- hexagonal BaBr2 in P-62m, (10-10) surface, 7.3 Å film: r2SCAN surface energy 0.3 J/m2